CH3CH2OH adsorbed on Mo(110) precovered with 8.9 Cl per nm² (1.12 nm² cell) was studied in rev-vdW-DF2 (remark: this method missed its lab check on clean surfaces), where its chemisorption or physisorption energy (negative if bound) equals -0.26 eV.
Within optB88-vdW//rev-vdW-DF2, the O2 adsorbate on Rh(211) precovered with ethylcyclopentadienyl at an areal density of 1.7 nm⁻² (1.78 nm² surface supercell) (remark: the same calculation in rev-vdW-DF2 missed its lab check on clean surfaces; it may split as it lands) is found to have a chemisorption or physisorption energy (negative if bound) of -2.39 eV.
Within optB88-vdW//rev-vdW-DF2, adsorbed NO on chd-precovered (1.9 nm⁻²) Ru(0001) (1.59 nm² cell, chd: 1,3-cyclohexadiene) (remark: the same calculation in rev-vdW-DF2 missed its lab check on clean surfaces) is found to have a chemisorption or physisorption energy (negative if bound) of -2.99 eV.
dicobalt hexacarbonyl tert-butylacetylene adsorbed on fluorinated rutile TiO2(110), with 5.2 terminal F and 5.2 bridging F per nm² (coverage 0.65 per nm², intact) was studied in RPBE-D3//r²SCAN+rVV10 (remark: not checked against measurements; its spin isn't that in which it was relaxed; the gap nearly closes, so it's sensitive to the cell and method; depends on the slab's thickness; the surface is metastable, as it has a lower form), where its E_slab+ads − E_slab − E_ads,free equals -0.95 eV.
Within rev-vdW-DF2, Ru(acac)2(CO)2 adsorbed on Al-terminated RuAl(100) precovered with 4.3 C2H5 per nm² (1.61 nm² cell, acac: acetylacetonate) (remark: this method missed its lab check on clean surfaces) is found to have a chemisorption or physisorption energy (negative if bound) of -1.62 eV.
Within r²SCAN+rVV10//rev-vdW-DF2, Ti(N(CH3)2)2Cl2 adsorbed on Si-terminated C54-TiSi2(111) precovered with 7.3 CH3 per nm² (1.36 nm² cell) (remark: the same calculation in rev-vdW-DF2 missed its lab check on clean surfaces; the surface itself rearranges; the layer rearranges into a lower form than its reference; an adsorbed state may be short-lived; the layer has a lower arrangement that the search missed; may include a further rebuilding of the surface) is found to have a chemisorption or physisorption energy (negative if bound) of -0.46 eV.